DFT results

Crystal	Space group	Theory	Alloy formation enthalpy from the C2 parent compounds Ag2HgGeSe2Te2 and Ag2HgSiSe2Te2 [meV atom⁻¹]
Hg2Ag4SiGeSe4Te4	C2, no. 5	HSE06	0.774